Within PET-OMAD-S (machine-learned potential), La2Rh2Cd (P4/mbm) is found to have a formation energy of -0.6 eV per atom.

Within WC, CsBaI3 (Pnma) is found to have a formation energy of -1.9 eV per atom.

Within DFT (PBE), the Ti-Pt-Pd compound Ti<sub>6</sub>PtPd (P4/mmm) is found to have a formation energy of -0.4 eV per atom.

TaNbMo2P4 (Imm2) was studied in PET-OMat-S (machine-learned potential), where its formation energy equals -0.8 eV per atom.

Within DFT (LDA), Sn<sub>2</sub>GePb (Pm) is found to have a formation energy of 0.1 eV per atom.

FeRb<sub>3</sub>As<sub>2</sub>O<sub>8</sub> (C2/m) was studied in PBE+U, where its formation energy equals -1.9 eV per atom.

Within PBE+U, Co<sub>3</sub>BAsO<sub>7</sub> (Cm) is found to have a formation energy of -1.8 eV per atom.

Within r²SCAN+rVV10, the Hf-Co compound HfCo<sub>3</sub> (R-3m) is found to have a formation energy of -0.1 eV per atom.

SbTe (Fm-3m) was studied in SevenNet-l3i5 (machine-learned potential), where its formation energy equals 0.0 eV per atom.

In the lab, Fe2SiO4 (Fd-3m) shows a formation enthalpy of -1471.5 kJ/mol (γ, spinel, 298 K, evaluated from phase equilibrium and calorimetric data). γ-Fe<sub>2</sub>SiO<sub>4</sub> was studied in DFT (PBEsol), where its formation energy equals -1.7 eV per atom.

SrNa<sub>4</sub>Se<sub>2</sub>F<sub>2</sub> (P4/mmm) was studied in r²SCAN+D3(BJ) (remark: doubtful: it includes the strain energy of another functional's geometry), where its formation energy equals -2.0 eV per atom.

Sc2SrSnO6 (R3) was studied in DFT (PBE), where its formation energy equals -2.8 eV per atom.